[r2SCAN with HSE06 band edges] zinc blende ZnS, platinum at an interstitial site, with the pure elements as reservoirs (remark: a lower state may be missing; not checked against measurements): formation energy with Fermi level in mid gap = 2.47 eV, most stable charge with Fermi level in mid gap = 0.00 e